First-principles data

| formula | symmetry | case | expt. | theory | remark | result |
|---|---|---|---|---|---|---|
| trigonal Mo2 V1 | P-3m1 | - | - | HSE | - | DOS within ~0.2 eV of EF 0.450 states/eV per atom; Fermi-surface average of vF 7.401 10⁵ m/s |
| BePbPSb | Cc | - | - | GGA-PBEsol | - | lowest optical-branch frequency at the BZ center (negative for an imaginary mode) 48.27 1/cm |
| rhombohedral ordered Hf₀.₅Zr₀.₅TaN₂ | R3m | keeping the HfZrV₂N₄ lattice | - | N12 | - | DOS within ~0.2 eV of EF 0.344 states/eV per atom |
| PdAuAg2Sn6 | P2 | +1.6% uniaxial strain along [100], other dimensions held | - | GGA-PBEsol | - | calculated band gap 0.00 eV |
| monoclinic As4 S3 Se2 | C2/c | -3.6% strain along [100], no Poisson relaxation | - | r²SCAN+rVV10 | - | optical absorption threshold at 10 per micron 1.805 eV; spectral reflectance at 589 nm 37.31 %; optical constant n at 589 nm 3.886; optical constant n at 193 nm 1.954; k at 193 nm 1.852 |
| 1T-VTe₂ | - | ferromagnetic | VTe2 (CdI2 type, P-3m1): a = 3.689, c = 6.405 Å | rev-vdW-DF2 | - | cell parameter a 3.617 Å; cell length c 6.550 Å; density 6.852 g/cm³; nearest-neighbor distance averaged over all atoms 2.694 Å |
| monoclinic In1 S2 Sb1 | C2/m | - | - | PET-OMat-S (machine-learned potential) | - | lowest optical-branch frequency at the BZ center (negative for an imaginary mode) -34.45 1/cm |
| monoclinic Ag3 Cr1 F7 | Cm | keeping the Ag₃TiF₇ lattice | - | GGA-PBEsol | - | net magnetization 0.18 μB/atom |
| orthorhombic Hf1 S3 Sr1 | Cmcm | - | - | r²SCAN | - | directionally averaged hole effective mass (harmonic mean) 0.883 m₀ |
| trigonal Ca1 N2 O8 Ti1 | P-3 | - | - | GGA-PBEsol | - | K0 74 GPa |
| B2 NiMn | - | +1% isotropic strain within the (001) plane | unstrained NiMn (L1_0, P4/mmm): band gap = 0 eV (a metal, no gap) | OFR2 | - | calculated band gap 0.00 eV |
| tetragonal Co1 Hf5 Os4 | P4/mmm | +3% isotropic strain within the (001) plane | - | GGA-PBEsol | - | calculated band gap 0.00 eV |
| tetragonal Cu1 F1 S1 Sr1 | P4/nmm | - | - | GGA-PBEsol | - | E_form -2.13 eV per atom |
| hexagonal Al1 B1 In2 N4 | P-6m2 | - | - | SevenNet-0 (machine-learned potential) | - | E_form 0.28 eV per atom |
| monoclinic Mn1 Ni1 Pd6 S8 | P2/m | uniaxial strain ∥ [100]: +1% | - | BEEF-vdW | - | DOS within ~0.4 eV of EF 0.294 states/eV per atom; spin polarization ratio near the Fermi energy -20.68 %; largest single-site spin moment (m_max) 3.722 μB |
| TiCrIr6 | P4/mmm | - | - | DFT-LDA | - | K0 361 GPa |
| YHfNi2 | P4/mmm | - | - | SOGGA | - | K0 120 GPa |
| tetragonal Ni1 Pt1 Rh4 Zn6 | I4/mmm | - | - | MACE-MPA-0 (machine-learned potential) | - | volume per atom 13.7 Å3/atom |
| tetragonal C1 Ca2 Ir1 Zn1 | P4/mmm | pressurized to 20 GPa | - | HSE | - | calculated band gap 0.00 eV |
| rhombohedral Al2 Ge1 Mg1 O6 | R3 | keeping the MgAl₂SnO₆ lattice | - | LAK | - | calculated band gap 4.95 eV |
| PdAgBr6 | C2/m | - | - | optB88-vdW | - | DOS within ~0.2 eV of EF 0.450 states/eV per atom |
| ScTeCl | Pmmn | - | - | optPBE-vdW | doubtful | directionally averaged hole effective mass (harmonic mean) 0.345 m₀ |
| tetragonal Ca5 Ga4 Sn1 | P4/mmm | - | - | r²SCAN+SOC | - | DOS within ~0.2 eV of EF 0.382 states/eV per atom |
| chalcopyrite AgGaSe₂ | - | pressurized to 2 GPa | - | HSE | - | volume strain εV -3.299 % |
| hexagonal S2 Sn1 | P-6m2 | - | S2 Sn1 (P-3m1): refractive index = 2.85 (at 589 nm, middle principal value) | r²SCANh | - | optical absorption threshold at 10 per micron 3.173 eV; spectral reflectance at 589 nm 21.46 %; optical constant n at 589 nm 2.726; k at 589 nm 0.028; optical constant n at 193 nm 2.909; k at 193 nm 2.245 |
| orthorhombic Mg1 N4 Sc2 Sn1 | Pmm2 | - | - | PET-MAD-S 1.6 (machine-learned potential) | - | K0 145 GPa |
| orthorhombic Al1 Pt2 | Pmma | +3% isotropic strain within the (001) plane | - | MEAM (force field) | - | volume per atom 14.9 Å3/atom |
| tetragonal Cu3 Mg4 Ru1 | P4/mmm | keeping the Mg₄RuAg₃ lattice | - | GGA-PBEsol | - | calculated band gap 0.00 eV |
| cubic Cd1 Hf1 Ni4 | F-43m | - | - | HISS+SOC | - | calculated band gap 0.00 eV |
| tetragonal C1 Ge4 Si4 Sn1 | I-4m2 | sheared by +6.75% between the [110] and [001] axes | - | HSE | - | DOS within ~0.2 eV of EF 0.068 states/eV per atom |
| tetragonal Cu1 Mg1 P1 | P4/nmm | - | - | r²SCAN | - | volume per atom 15.0 Å3/atom |
| cubic Ga3 Pu1 | Pm-3m | - | - | PBEsol+SOC | - | DOS within ~0.4 eV of EF 1.082 states/eV per atom; largest single-site spin moment (m_max) 4.693 μB; highest atom-resolved orbital moment mL in absolute value 1.931 μB |